DFT results

## AlMe3 adsorbed on bare NiO(100), coverage 0.73 per nm², intact
rev-vdW-DF2//r²SCAN+rVV10 results
remark: not checked against measurements; no Hubbard U
binding energy relative to ½ Al2Me6(g) (negative = more stable than the free dimer): -1.56 eV

## a vacancy of O at the 180° domain wall on (110) in polar orthorhombic (Pca21) Hf0.5Zr0.5O2, with the tetragonal pattern reversed and the polar layers in register, cations ordered in planes that alternate along c, charge +2, defect at (0.25, 0.25, 0.25) of the non-polar parent's cell, 4-fold O site, one defect per 74 Å² of wall
PBEsol on r²SCAN+rVV10 geometries results
remark: not checked against measurements; uncorrected for its images' field, which can attract the wall
defect binding energy at the domain wall, where positive values favor binding: 0.012 eV
absolute energy difference between the two domains: 0.148 eV

## NiSi2 (Fm-3m), chlorine displaced off-center from the silicon lattice site
r²SCAN + defect scattering theory results
remark: not checked against measurements; the real crystal may never be dilute in its defects
specific residual resistivity (dilute limit): 25.4 μΩ cm per at.%

## reaction B(NH2)3(g) + e⁻ → B(NH2)2(g) + NH2⁻(g)
PBE0-D3(BJ)//ωB97X-D3(BJ) results
remark: not checked against measurements
thermodynamic threshold (T = 0 K): 4.65 eV

## Ni single atom + V_S(top) in free-standing 1H-TaS2 monolayer
RPBE on rev-vdW-DF2 geometries results
remark: not checked against measurements
through-sheet diffusion barrier from above, starting at the landing site: 2.03 eV
crossing barrier from the lower face to the upper face, with the landed adatom as initial state: 2.22 eV
Eb for penetration through the sheet, from the most stable site: 2.22 eV

## a-InGaZnO4 (cooling rate 3 K/ps), Ga atom (bonded to 4 O; 3.75 Å from the defect) at an O vacancy (charge +2; the missing O was bonded to 3 In; nearest metals In at 2.2 Å, In at 2.3 Å, In at 2.4 Å, Zn at 2.8 Å and Ga at 3.4 Å)
DFT-r2SCAN results
remark: such values missed their lab check; a learned potential made the glass; includes a lasting rearrangement of the glass
⁷¹Ga C_Q: 23.0 MHz
EFG asymmetry parameter η: 0.10

## hydroxylated monoclinic-phase HfO2 (-111), OH site density 2.3 per nm² terminal plus 2.3 per nm² bridging, reaction OH* + CF3COOH → O2CCF3* + H2O (surface group's replacement), slab model with a 1.31 nm² lateral cell
ωB97M-V//r²SCAN+rVV10 results
remark: not checked against measurements
energy of reaction between isolated reactants and isolated products: -1.00 eV
E_rxn at the most stable site found (separated products vs. separated reactants): -1.31 eV
reaction energy ΔE, separated reactants → adsorbed products (before desorption): -2.20 eV
E_des (product): 1.21 eV

## plasma-free ALD of Ru on Ru(0001) with Ru(CH2=CHCH=CH2)(C6H5C2H5) pulsed first, NH3 second and H2 third, doses: 10 Pa for 2 s then 100 Pa for 10 s then 100 Pa for 10 s, with 5 s purges, PhEt: ethylbenzene
a mean-field microkinetic model on r²SCAN+rVV10//rev-vdW-DF2 (worse than guessing on published processes) results
remark: this model missed its lab check; the precursor already loosens a ligand as it lands; the model has no sink for the precursor's carbon, so any that stays limits growth; self-limited growth, with solid C favoured
net GPC (Ru, 300 °C): 0.51 atoms/nm²

## bare TiN(100) vs. amorphous SiO2 (4.1 OH nm⁻²), initial uptake of (1-ethyl-1,4-cyclohexadiene)(ethylbenzene)ruthenium after the inhibitor bis(dimethylamino)dimethylsilane (100 Pa; a full layer wherever it stays), precursor pressure of 10 Pa
transition-state theory on rev-vdW-DF2//r²SCAN+rVV10 (no better than guessing on published processes) results
remark: this method missed its lab check on sticking probabilities; first steps on ideal surfaces, not a film's selectivity; one patch of a glass that a learned potential made; the reference surface relaxed to a lower form; the slab has a lower form; this approach missed its lab check on selectivity; uptake on SiO2 is rough; uptake on TiN(100) is rough
log10 of the uptake rate on TiN(100) over that on SiO2 at 150 °C: 24.0
log10 of the uptake rate on TiN(100) over that on SiO2 at 250 °C: 19.6

## monoclinic (P21/c) ZrO2 with Lu on 3.12% of the cation sites and Ta on 3.12% of the cation sites, stress-free, one quasi-random Zr30LuTaO64 cell
DFT-HSE06 results
remark: not checked against measurements
ε∞ (mean): 4.51

## gas-phase reaction Al(CH3CH(CH2)CH3)2I → Al(CH3CH(CH2)CH3)(CH3)I + CH3CHCH2
PBE0-D3(BJ) results
remark: not checked against measurements
reaction enthalpy ΔrH at T = 298 K: 91.8 kJ/mol
ΔrS(298 K, 1 bar): 202 J/(mol K)

## initially bare bixbyite In2O3(111), after replacing 6.8 O per nm² by S, reaction O(surface) + 1/2 S2(g) → S(surface) + 1/2 O2(g), 1.78 nm² cell
RPBE//r²SCAN+rVV10 results
remark: not checked against measurements
average reaction energy from zero to this coverage: 0.91 eV